We ran DFT (PBE) on HfNiSi in Pnma and found that its average volume per atom is 14.7 Å³/atom.
We ran r2SCAN meta-GGA on Y2V2Co15 in R-3m and found that its average volume per atom is 12.8 Å³/atom.
When RbBaVS4 in P21/m is calculated with DFT (PBE), the average volume per atom is 31.0 Å³/atom.
We ran r2SCAN+rVV10 on HfVF8 in C2/c and found that its average volume per atom is 13.5 Å³/atom.
When Co2I3Cl in P42nm is calculated with r2SCAN+rVV10, the average volume per atom is 32.1 Å³/atom.
When Ni9Cu3Ga4 in Pm-3m is calculated with r2SCAN meta-GGA, the average volume per atom is 11.3 Å³/atom.
We ran r2SCAN meta-GGA on AgZn2InS4 in Pc and found that its average volume per atom is 21.9 Å³/atom.
When La2Yb7As6 in R-3 is calculated with DFT (PBE), the average volume per atom is 26.8 Å³/atom.
We ran r2SCAN+U+rVV10 on CrSbO4 in Cmmm and found that its average volume per atom is 10.7 Å³/atom.
When Zn2MnO3 in Cm is calculated with r2SCAN+U, the average volume per atom is 12.3 Å³/atom.
We ran r2SCAN meta-GGA on GdNb2B2H4 in Cmmm and found that its average volume per atom is 9.3 Å³/atom.
We ran HSE06 hybrid DFT on Na2CdO2 in C2/c and found that its average volume per atom is 15.1 Å³/atom.